[HSE06] LN-type zinc tin trioxide, P(Sn) center, 1 in 8: calculated largest energy gap near the Fermi level = 2.643 eV, calculated energy separation between the highest filled and lowest empty states = 0.000 eV; vs lab value: undoped ZnSnO3 (R3c): band gap 3.4 eV
[HSE06] tetragonal CsKPdH2 (#107): average volume per atom = 25.4 Å3/atom
[r²SCAN+D3(BJ)-ATM] SrAu4Sn (F-43m), neutral Sn-on-Au antisite, 24-atom cell, from the pure elements (remark: doubtful): formation energy = 0.35 eV
[r²SCAN] monoclinic YWO4 (#15), neutral V(W) center, 24-atom cell: density of states N(E) averaged over approximately E_F ± 0.4 eV = 0.411 states/eV per atom
[rev-vdW-DF2] PdZn5 (Amm2), (110) surface, 7.0 Å film: density of states N(E) averaged over approximately E_F ± 0.2 eV = 0.358 states/eV per atom
[AM05] rhombohedral Cr2CoGaO6 (#146), Cd(Co) center, 1 in 4 (remark: doubtful): calculated largest energy gap near the Fermi level = 0.256 eV
[r²SCAN] monoclinic HgCd4S2Se3 (#8): lattice parameter a = 7.405 Å, b-axis length = 4.280 Å, cell length c = 17.61 Å, mass density = 5.715 g/cm³, mean nearest-neighbor separation = 2.599 Å, average distance from Cd to its 4 nearest neighbors = 2.620 Å
[rMS-RPBEl] CdZn3Se2Te2 (P3m1), (11-20) surface, 4.2 Å film: electron affinity = 2.93 eV
[BEEF-vdW] Y8P3S4 (C2/m), neutral Y vacancy (next to 3 P and 3 S), 30-atom cell, from the pure elements (remark: doubtful: it includes the strain energy of another functional's geometry): formation energy = 3.08 eV
[r²SCAN] ScHfN2 (P4/mmm), (110) surface, 6.7 Å film: mean nearest-neighbor separation = 2.207 Å, slab thickness between the outermost nuclei = 4.537 Å, shortest interatomic distance = 2.127 Å
[r²SCAN] tetragonal CaNi4Ge6 (#121): average volume per atom = 15.6 Å3/atom
[WC] tetragonal Cs2PdH4 (#136), (100) surface plane, 6.1 Å film: ionisation energy = 3.96 eV
[r²SCAN] rhombohedral Ga2Al5P7 (#160), As(P) center (site 5 of 7), 1 in 21: lattice parameter a = 3.876 Å, cell length c = 66.45 Å, average distance from the dopant site to its 4 nearest neighbors = 2.432 Å, change in cell volume per atom = 0.508 %
[LDA] rock-salt lithium iodide, (110) surface plane, 10.5 Å film (remark: doubtful: it includes the strain energy of another functional's geometry): surface energy per unit area = 0.30 J/m2
[r²SCAN+rVV10] cubic Zr3Zn3N (#227), Ga(Zn) center (12-fold site), 1 in 12: energy of substitution = -0.51 eV
[PBEsol] cubic Mg2ZrRh (#216), neutral V(Rh) center, 32-atom cell: density of states N(E) averaged over approximately E_F ± 0.4 eV = 0.781 states/eV per atom
[TM] tetragonal YCu2Ga2 (#139): density of states N(E) averaged over approximately E_F ± 0.4 eV = 0.480 states/eV per atom
[HSE06] hexagonal Bi2Ge3O9 (#176), B(Ge) center, 1 in 6: cell length c = 9.722 Å, average distance from the dopant site to its 4 nearest neighbors = 1.463 Å, change in cell volume per atom = -4.232 %
[r²SCAN] orthorhombic Cd4HgSSe4 (#44): calculated E_g^dir = 0.724 eV
[MACE-MPA-0 (machine-learned potential)] tetragonal MgAu6 (#123), neutral V(Au) center (12-fold site), 28-atom cell, Mg-rich: formation energy = 0.16 eV
[HSE06] tetragonal FeRh3Al2 (#123), (101) surface plane, 8.4 Å film: density of states N(E) averaged over approximately E_F ± 0.2 eV = 0.216 states/eV per atom, spin polarization P close to the Fermi level = -5.38 %, maximum local spin moment = 3.715 μB
[r²SCAN] cubic PdAgZnIn (#216), Au(Zn) center, 1 in 8 (remark: doubtful): energy of substitution = -0.07 eV
[PBEsol] Ni2HfGe2 (P4/nmm), (100) surface, 5.6 Å film: density of states N(E) averaged over approximately E_F ± 0.2 eV = 0.730 states/eV per atom
[PET-OMat-S (machine-learned potential)] monoclinic Ga4As3Bi (#5), In(Ga) center (next to 2 As and 2 Bi), 1 in 24: energy of substitution = 0.42 eV
[PBEsol] IrAl3 (P63/mmc), Ga substituting for Ir, 25% Ga: density of states N(E) averaged over approximately E_F ± 0.4 eV = 0.346 states/eV per atom
[WC] tetragonal Cr6N2AsP (#121): density of states N(E) averaged over approximately E_F ± 0.4 eV = 1.018 states/eV per atom, maximum local spin moment = 0.001 μB
[PET-OMat-S (machine-learned potential)] tetragonal BeZn3S4 (#121), (100) surface plane, 7.8 Å film: surface energy per unit area = 1.22 J/m2
[HSE06] monoclinic Ag2HgGeSSe3 (#8): lattice parameter a = 8.211 Å, b-axis length = 8.304 Å, cell length c = 7.301 Å, mass density = 6.088 g/cm³, mean nearest-neighbor separation = 2.417 Å, lattice parameter β (conventional cell) = 123.8 degrees
[PBEsol] rhombohedral CrZrCN (#160), (11-20) surface plane, 7.9 Å film (remark: not the ground state; doubtful): surface energy per unit area = 2.51 J/m2
[r²SCAN] Sc2ZrO (Cmmm), (100) surface, 7.2 Å film: density of states N(E) averaged over approximately E_F ± 0.2 eV = 0.926 states/eV per atom
[PET-OMat-S (machine-learned potential)] Ti3TaWC5 (R3m), neutral Ti vacancy (site 2 of 3), 40-atom cell, from the pure elements (remark: doubtful: the cell's symmetry or starting geometry may have kept it from a lower structure): formation energy = 6.76 eV
[r²SCAN] tetragonal WPt6Cu (#123), Au(Cu) center, 1 in 4: energy of substitution = 0.67 eV